Computed values

a (111)-oriented fcc palladium surface (4.5 Å film) was studied in DFT-PBE, where its surface energy equals 1.4 J/m². When Pd (fcc, Fm-3m) is measured, the mean surface energy is 2.1 J/m². a (010)-oriented W2TaTi surface (space group Cmm2) (4.5 Å film) was studied in EAM (force field), where its surface energy equals 2.1 J/m².